DFT results

crystal & case & theory & remark & WF shift vs. uncoated substrate (flat-band vacuum-level step) [eV] \\
\hline
clean wurtzite ZnO(10-10) & ordered monolayer of the amine C18H39N (R-NH2 → RNH2*, R = octadecyl), 4.47 molecules per nm², 3 per cell & rev-vdW-DF2 & this kind of calculation missed its lab check; such changes were mostly too negative & -2.58 \\
bare rutile SnO2(110) & ordered monolayer of the phosphonic acid C12H27O3P (R-PO(OH)2 → RPO3H* + H*, R = dodecyl, H* on a surface anion), 3.11 molecules per nm², 2 per cell & r²SCAN+rVV10 on rev-vdW-DF2 geometries & this kind of calculation missed its lab check; sensitive to the slab's thickness; such changes were mostly too negative; a proton has passed between the heads, so the equation gives their average form & -1.39 \\